First-principles data

Crystal  Symmetry  System  Functional  Result
Ni6SnGeSe8  Imm2  -  PET-OMat-S (machine-learned potential)  v_t (polycrystal) 1.396 km s⁻¹; Θ_D (elastic) 171.0 K
CsLi2YBr6  P1  neutral bromine vacancy (V_{Br}) (site 6 of 6), vs. pure elements, 30 atoms/cell  HSE  defect formation enthalpy ΔH_f 4.20 eV
La2Ag2SiSn  P3m1  neutral antisite silver on the silicon sublattice (Ag_{Si}), supercell size: 24 atoms  GGA-PBEsol  average displacement of first-nearest-neighbor atoms away from the defect site 0.095 Å; maximum change in position of a host atom 0.934 Å
LiGaS2 (lithium gallium sulfide)  I-42d  -  MGGAC  strong-absorption onset (α = 10 μm⁻¹) 4.901 eV; power reflection coefficient at 589 nm 13.55 %; index of refraction n for 589 nm light 2.165; optical extinction coefficient at a wavelength of 589 nm 0.000; index of refraction n for 193 nm light 2.888; optical extinction coefficient at a wavelength of 193 nm 1.255
Zr10Si7  P-31m  silicon-site tin (Sn_{Si}) (6-fold site), sublattice concentration 1/21  optB86b-vdW  density of states within about 0.4 eV of the Fermi energy 0.636 states/eV per atom
MgPdGa  I4mm  -  r²SCAN  unit cell dimension a 3.268 Å; cell parameter along the c axis 8.899 Å; density ρ 7.002 g/cm3; mean nearest-neighbour (NN) spacing 2.686 Å; shortest interatomic distance 2.641 Å
YFeCo3B  P6/mmm  boron-site carbon (C_{B}), sublattice concentration 1/6  HSEsol  density of states within about 0.4 eV of the Fermi energy 0.271 states/eV per atom; spin polarization around the Fermi energy -9.47 %; total magnetization of the cell 36.94 μ_B; largest local magnetic moment (spin contribution) 3.083 μ_B
Zn3Se2Te  Imm2  selenium-site antimony (Sb_{Se}), sublattice concentration 1/10  HSE  computed widest DOS gap near the Fermi level E_F 1.818 eV; computed electronic gap between occupied and empty levels 0.000 eV
Ga2Al9InP6Sb6  P1  close dopant pair  HSE  shortest In–In distance 3.942 Å
InSbS3Se  P1  -  PET-OMAD-S (machine-learned potential)  volume 27.9 Å3/atom
La3CoGa3Ge2 (10-10)  P-62m  12.4 Å slab  PBEsol+DMFT  long-time d-shell moment in the paramagnet (maximum over sites) 0.279 μ_B; largest instantaneous d-electron local moment 1.447 μ_B; quasiparticle mass renormalisation 1.215
RuIr2Cu2Al4  C2  -  r²SCAN  unit cell dimension a 5.724 Å; b-axis length 5.726 Å; cell parameter along the c axis 9.112 Å
MgVO3  Cmcm  Se substituting for Mg, 1 in 8  r²SCAN  ΔE_sub 6.49 eV
CaMgIn (100)  P4/nmm  17.8 Å slab  rev-vdW-DF2  WF 3.36 eV
LaGaAl3 (100)  I4mm  4.3 Å slab  r2SCAN+rVV10+SOC  WF 4.20 eV
chalcopyrite AIS  -  indium-site rhenium (Re_{In}), sublattice concentration 1/8  GGA-PBEsol  ΔE_sub 2.88 eV